DFT results

| Crystal | Symmetry | Case | Functional | Remark | Result |
|---|---|---|---|---|---|
| SrTiO3/BaZrO3 superlattice (perovskite structure, (001) orientation) | - | 2 and 2 cation planes in turn, stress-free, space group Pc, pseudocubic axes a ≤ b | DFT-LDA | not checked against measurements; omits the quantum motion that keeps real SrTiO3 non-polar | average polar displacement of Ti along a 0.145 Å; polar displacement parallel to b averaged over titanium sites 0.145 Å; site-averaged Ti polar displacement δ_c 0.047 Å |
| a-Si3N4 with an areal density of 4.3 per nm² for NH2 and 4.3 per nm² for NH | - | reaction N-H* + Ru(PhEt)(Et-chd) → N-Ru(PhEt)(Et-chd·H)* (Ru(PhEt)(Et-chd) = (1-ethyl-1,4-cyclohexadiene)(ethylbenzene)ruthenium), supercell area 1.16 nm², p_gas = 10 Pa | transition-state theory on HSE06-D3(BJ)//r²SCAN+rVV10 | r2SCAN+rVV10 missed its lab check on sticking probabilities; a lower path may exist; crowded by its periodic images; its edge-sharing tetrahedra may be unusually reactive; one patch of a glass that a learned potential made; the path runs on past a lower product; the product can fall back, so it assumes a further step that takes 1 s; the slab has a lower form; with estimated vibrations | log₁₀ of the net reaction rate per surface site (s⁻¹) at 150 °C, side reactions ignored -23.1; log₁₀ of the net reaction rate per surface site (s⁻¹) at 250 °C, side reactions ignored -21.7; log₁₀ of the net reaction rate per surface site (s⁻¹) at 350 °C, side reactions ignored -20.7; log₁₀ of the net reaction rate per surface site (s⁻¹) at 450 °C, side reactions ignored -20.0 |
| HfZrO4 (hafnium zirconium oxide) | P21 | zinc interstitial, ordered alloy, at the chemical-potential limit that minimizes the defect formation energy, μ_Zn = 0 eV referenced to the element | r²SCAN with HSE06 band edges | a lower state may be missing; not checked against measurements | charge-state +2 formation energy (E_F at the VB maximum) -2.84 eV; charge-state +1 formation energy (E_F at the VB maximum) 1.63 eV; charge-state 0 formation energy (E_F at the VB maximum) 5.59 eV; E_form (E_F at midgap) 2.87 eV |
| reaction Hf(N(CH3)2)2(NH)* → Hf(N(CH3)2)2N* + H* on Hf/N-terminated HfN(100) | - | - | r²SCAN+rVV10//rev-vdW-DF2 | the same calculation in rev-vdW-DF2 missed its lab check; the program warned about an electronic state | forward activation barrier from the adsorbed reactant 1.44 eV |
| anatase TiO2 | I41/amd | Y on Ti's site, in its lowest form at each charge | DD-r²SCAN | not checked against measurements | Ω_rel for q = -1 with E_F at the valence-band maximum 15.4 Å^3; charge-state -1 relaxation volume, Fermi level pinned to the conduction band edge 15.7 Å^3; ∂E^f/∂ε_biax, (001) plane, tensile ε > 0, q = -1, E_F = VBM -182 meV/%; strain derivative of the defect formation energy under uniaxial tension along [100], charge state -1, Fermi level at the VBM -73 meV/% |
| InN (indium nitride) | P63mc | (0001) I1 intrinsic stacking fault, compressed by 3% perpendicular to the plane, with the work term for that constant stress included | HSE06 on r²SCAN geometries | - | potential energy offset for electrons across the fault, cation-face side minus anion-face side -0.167 eV |
| gas-phase reaction Ir(acac)(CO)2 + H2 → IrH(CO)2 + Hacac | - | acac: acetylacetonato | ωB97M(2)//PBE0-D3(BJ) | not checked against measurements; the saddle lies below the separated products; oxidative addition wasn't searched | Δ‡H (one step, 298 K, from separated reactants) 134.4 kJ mol⁻¹ |
| *CH3C(CH)NH → *CH3C(CH)N + *H on the Al/Ni-terminated NiAl(110) facet | - | - | harmonic transition-state theory on optB88-vdW//rev-vdW-DF2 | the same calculation in rev-vdW-DF2 missed its lab check on barriers | log10 of the forward rate constant in s⁻¹ at 200 °C -0.6; log10 of the forward rate constant in s⁻¹ at 300 °C 1.7; log10 of the forward rate constant in s⁻¹ at 400 °C 3.3; 300 °C reverse rate constant per site at unit coverages, log10(k/s⁻¹) 3.3 |
| amorphous oxide with a metal composition of In:Ga:Zn = 3:1:1 | - | O atom (neighbours Ga at 2.11 Å (which has 5 O), In at 2.16 Å (6 O), In at 2.17 Å (6 O), In at 2.28 Å (4 O); 3.07 Å from the defect) at an O vacancy (charge +1; the missing O was bonded to 4 In; nearest metals In at 2.1 Å, In at 2.2 Å, In at 2.6 Å, In at 2.6 Å and In at 3.7 Å) | LAK on r²SCAN geometries | a learned potential made the glass; the structure isn't a minimum in HSE06; it may ionize in a larger cell; this form is never the stable one in HSE06 | s-orbital spin population in the atom's PAW sphere 0.007 electrons; α minus β p-electron population in the atom's PAW sphere 0.047 electrons |
| amorphous InGaZnO4 (a-InGaZnO4) | - | Ga atom (bonded to 4 O; 2.99 Å from the defect) at interstitial H (charge +1; as a hydroxyl; nearest metals Ga at 2.5 Å, Zn at 2.5 Å, Zn at 2.7 Å, Ga at 2.8 Å and Ga at 3.0 Å) | HSE06 on r²SCAN geometries | such values missed their lab check; a learned potential made the glass; includes a lasting rearrangement of the glass | nuclear quadrupole coupling constant C_Q of ⁷¹Ga 18.9 MHz |
| zinc-blende SiGe | F-43m | interstitial B, an ordered alloy, net spin 0 μB at charge +1 and 1 μB at charge 0, in a metastable form at charge 0 | r²SCAN + one-dimensional multiphonon theory with HSE06 coupling | one charge is never the lowest (negative U); the carrier changes its orbital on the way; from an extrapolated curve; near or past the s-wave limit, so it only shows fast capture; such values missed their lab check badly, and real capture can be far faster | direct multiphonon-emission cross section for conduction-band electron capture at 300 K, q = +1 1.7e-13 cm² |
| SiO2 on Si(001) under 1.5% biaxial compression | - | Si atom (bonded to 1 H at 1.58 Å and 3 Si at 2.30 to 2.33 Å; bonded to the added H; 7.5 Å into the Si from the interface) at interstitial H (charge +1; 8.1 Å into the Si from the interface) in a stack | HSE06 hybrid DFT | one small model of the interface | silicon partial atomic charge (IAO scheme, ground state) 0.22 e |
| the gas-phase reaction Ir(Me-amd)(C2H4)2 → Ir(Me-amd)(C2H4) + C2H4 | - | Me-amd: N,N'-dimethylacetamidinato | a collision-limit estimate on CCSD(T)//PBE0-D3(BJ) | not checked against measurements | log10(k∞,max/s⁻¹) at 200 °C -4.3; log10(k∞,max/s⁻¹) at 300 °C -0.3; log10(k∞,max/s⁻¹) at 400 °C 2.5 |
| cleavage by aqueous HF of the Si-O bond of the SiF2-O unit in cyclic SiF2O(SiH2O) (a model cluster for strained SiO2) | - | 3 additional explicit water molecules, 1 M etchant, associative mechanism | DLPNO-CCSD(T)/CBS//B3LYP-D4 plus ωB97M-V/SMD solvation | this method missed its lab check; the change with temperature is unreliable; rough, as its top isn't a saddle | log10 of the Eyring rate constant per bond (s⁻¹) at 80 °C and 1 M etchant 6.4 |
| zinc-blende InP | F-43m | O on P's site, net spin 0 μB at charge +1 and 1 μB at charge 0 | r2SCAN meta-GGA | such energies were too low in their lab check | vertical optical emission energy, conduction band to defect, charge +1 before capture 0.05 eV; vertical photoionisation energy for electron release from charge state 0 0.27 eV; photon energy of vertical emission on hole capture at charge 0, if radiative 0.76 eV; vertical photoionisation energy for hole release from charge state +1 0.98 eV |
| α-quartz SiO2 | - | carbon-carbon pair (C_Si–C_Si), charge +1, spin 1/2, about C1 symmetry, nucleus: O with 1 Si at 1.66 Å, with the most spin | PBEsol on HSE06 geometries | - | isotropic hyperfine parameter a for ¹⁷O -20.6 MHz; uniaxial hyperfine constant b of the oxygen-17 nucleus (A∥ = a + 2b) -121 MHz; electric quadrupole interaction constant eQV_zz/h of O-17 -14.1 MHz; atomic spin population (Voronoi partitioning) 0.842 electrons |